Computed values

Calculations on CaSnF6(11-20) (R-3) grown on HfO2(001) (P4_2/nmc) with r²SCAN+rVV10 yield a work of separation of 1.26 J/m², a shortest distance across of 1.95 Å and an interface dipole of 0.192 eV.

With r²SCAN+rVV10, we obtain for Pm-3m SrTiO3(110) on Pnma La2TiO5(100), fit 3 a work of separation of 2.11 J/m², a shortest distance across of 1.89 Å and an interface dipole of 0.806 eV.

With r²SCAN+rVV10, we obtain for Fm-3m KCl(110) on R3c Ag3AsS3(11-20) a work of separation of 0.479 J/m², a shortest distance across of 2.54 Å and an interface dipole of -1.25 eV.

With r²SCAN+rVV10, we obtain for LaAlO3(110) (Pm-3m) grown on Ta3N5(001) (Cmcm) a work of separation of 1.93 J/m², a shortest distance across of 1.99 Å and an interface dipole of 0.639 eV.

With r²SCAN+rVV10, we obtain for P63/mmc WSe2(0001) on R-3m Bi2Te3(0001) a work of separation of 0.262 J/m², a shortest distance across of 3.64 Å and an interface dipole of 0.00246 eV.

With r²SCAN+rVV10, we obtain for BaSnO3(100) (Pm-3m) grown on Li3TaO4(001) (C2/c) a work of separation of 2.49 J/m², a shortest distance across of 2.06 Å and an interface dipole of -0.248 eV.

With r²SCAN+rVV10, we obtain for Mo2B(001) (I4/mcm) grown on GaP(100) (F-43m) (remark: this method failed a lab check: work of separation) a work of separation of 3.73 J/m².

Calculations on Nb(110) on TiO2-ended SrTiO3(001) (cubic perovskite structure) with r²SCAN+rVV10 (remark: this method failed a lab check: a work of adhesion's change between two substrates) yield a work of separation of 2.57 J/m², a work of adhesion (at most twice the metal's surface energy) of 2.57 J/m² and a contact angle of 87.9 degrees.

With r²SCAN+rVV10, we obtain for Cu(100) (Fm-3m) grown on NdGa2(0001) (P6/mmm), fit 4 a work of separation of 2.74 J/m², a shortest distance across of 2.43 Å and a contact potential of 0.296 eV.

With r²SCAN+rVV10, we obtain for BaF2(110) (Fm-3m) grown on GaO2H(100) (Pnma) a work of separation of 0.440 J/m², a shortest distance across of 2.70 Å and an interface dipole of -0.689 eV.

With r²SCAN+rVV10, we obtain for TaN(100) (Fm-3m) grown on CaO(100) (Fm-3m), fit 2 (remark: this method failed a lab check: work of separation) a work of separation of 0.765 J/m².

With r²SCAN+rVV10, we obtain for R-3m CdCl2(0001) on R-3m RbPrSe2(0001) a work of separation of 0.160 J/m², a shortest distance across of 3.24 Å and an interface dipole of 1.75 eV.